Simulation summary

## AgLaMoO8W (space group I-4, tetragonal)
optB88-vdW results
remark: doubtful: it includes the strain energy of another functional's geometry
ΔH_mix relative to LaAgMo2O8 (I-4) and LaAgW2O8 (I-4): -1.088 meV atom⁻¹